First-principles data

## the reaction Zr(cyclo[CCHCHCHCH])(N(CH3)2)3* → Zr(N(CH3)2)3* + cyclo[CCHCHCHCH]* on Al-terminated D023-ZrAl3(110)
RPBE//rev-vdW-DF2 results
energy barrier for the surface reaction from the adsorbed initial state: 0.74 eV

## HfF3 adsorbed on Hf/N-terminated HfN(100)
r2SCAN+rVV10//rev-vdW-DF2 results
remark: the same calculation in rev-vdW-DF2 missed its lab check
binding energy to the surface (negative if bound): -4.19 eV
formation energy referenced to solid Hf and gas-phase HF and H₂: -7.53 eV

## bare MgO(100), F atom (bonded to Cl, and to Mg of the surface; one of 2 alike) of intact adsorbed ClF3, coverage 0.71 per nm²
r2SCAN on r2SCAN+rVV10 geometries results
remark: at best metastable, as a reacted form is lower; less sure, as electrons probably drifted into a level that the hole pulls down
F Bader charge (core-hole state, incl. hole charge): 0.02 e
core-hole-induced increase in the adsorbate's Bader electron count (overestimates CT): 0.39

## MoS₂, lattice S atom given an initial recoil energy, 2H polytype, 3-fold Mo-coordinated, 150-atom supercell at 0 K, r2SCAN+rVV10 lattice constants, recoil ~3° off a bond axis, pointing away from that neighbour, 98° from the nearest bond direction, 133° from the c axis, impact parameter 0.2 Å to the S atom 4.8 Å ahead, single trajectory at a 9.09 eV recoil
r2SCAN molecular dynamics results
recoil atom displacement after 38.71 fs: 2.08 Å
recoil atom displacement after 58.43 fs: 2.61 Å
recoil atom displacement after 90.28 fs: 2.99 Å
recoil atom displacement after 132.75 fs: 3.46 Å
recoil atom displacement after 196.45 fs: 4.51 Å
recoil atom displacement after 297.31 fs: 4.69 Å